First-principles data

Q: What does PET-OMat-S (machine-learned potential) give for white tin (tin) (+2.4% equibiaxial strain in (100))?
A: The E(ε) − E(0) is 4.429 meV/atom and the mean biaxial stress (tension positive) is 1.062 GPa.

Q: What does MACE-MPA-0+D3(BJ) (machine-learned potential) give for 1T-HfSe2 (P-3m1) (+3% shear strain between [1-100] and [0001])?
A: The E(ε) − E(0) is 0.826 meV/atom and the shear stress τ is 0.356 GPa.

Q: What does rev-vdW-DF2 give for YScAlN3 (P3m1) (+0.8% uniaxial strain along [1-100])?
A: The E(ε) − E(0) is 0.582 meV/atom and the uniaxial tensile stress (negative in compression) is 2.125 GPa.

Q: What does PET-OMAD-S (machine-learned potential) give for InAl3N4 (Pm, monoclinic) (-2% equibiaxial strain in (010))?
A: The E(ε) − E(0) is 10.24 meV/atom and the mean biaxial stress (tension positive) is -6.941 GPa.

Task: estimate the rVV10 result for AgAuBr2Cl2 (P-1, triclinic) (-1.5% equibiaxial strain in (001)).
Answer: E(ε) − E(0) 0.873 meV/atom and mean biaxial stress (tension positive) -0.368 GPa

Q: What does r²SCAN+rVV10 give for In3Ga3P4Sb2 (P3m1, trigonal) (shear strain of +3% between the [11-20] and [1-100] directions)?
A: The E(ε) − E(0) is 2.715 meV/atom and the shear stress τ is 1.135 GPa.

Q: What does AM05 give for Ga3AlPAs3 (P3m1) (+2% biaxial strain in the (0001) plane, other dimensions held)?
A: The E(ε) − E(0) is 9.109 meV/atom and the mean biaxial stress (tension positive) is 3.298 GPa.

Task: estimate the r²SCAN+D3(BJ)-ATM+SOC result for inverse perovskite Ti3InN (-1% equibiaxial strain in (001)).
Answer: E(ε) − E(0) -3.160 meV/atom and mean biaxial stress (tension positive) 1.380 GPa

Task: estimate the r²SCAN+rVV10 result for MgTe (R-3m) (+2% uniaxial strain along [11-20], other dimensions held).
Answer: E(ε) − E(0) 2.245 meV/atom and uniaxial tensile stress (negative in compression) 1.107 GPa

Q: What does r²SCAN+D3(BJ)-ATM give for SrCa3O4 (Pm-3m) (+3% biaxial strain in the (001) plane)?
A: The E(ε) − E(0) is 18.26 meV/atom and the mean biaxial stress (tension positive) is 6.192 GPa.

Q: What does r²SCAN+D4 give for BaSr5SSe3Te2 (Cm, monoclinic) (-2.4% [100] uniaxial strain, lateral dimensions fixed)?
A: The E(ε) − E(0) is 5.909 meV/atom and the uniaxial tensile stress (negative in compression) is -2.492 GPa.

Task: estimate the r2SCAN meta-GGA result for sphalerite-type cadmium telluride (uniaxial strain ∥ [001]: +3%).
Answer: E(ε) − E(0) 2.314 meV/atom and uniaxial tensile stress (negative in compression) 0.774 GPa

Q: What does PET-OMAD-S (machine-learned potential) give for AgSn2 (Fm-3m, cubic) (+0.8% equibiaxial strain in (111))?
A: The E(ε) − E(0) is -0.349 meV/atom and the mean biaxial stress (tension positive) is -0.227 GPa.

Task: estimate the GFN1-xTB (tight binding) result for Si2CN4 (Aea2, orthorhombic) (uniaxial strain ∥ [100]: -1.2%).
Answer: E(ε) − E(0) 0.780 meV/atom and uniaxial tensile stress (negative in compression) -1.444 GPa

Q: What does Tersoff (force field) give for GeSi2 (I-4m2) (+2.4% uniaxial strain along [001], other dimensions held)?
A: The E(ε) − E(0) is 5.183 meV/atom and the uniaxial tensile stress (negative in compression) is 3.278 GPa.

Q: What does r2SCAN meta-GGA give for α-lithium oxide (+0.8% equibiaxial strain in (110))?
A: The E(ε) − E(0) is 0.644 meV/atom and the mean biaxial stress (tension positive) is 1.595 GPa.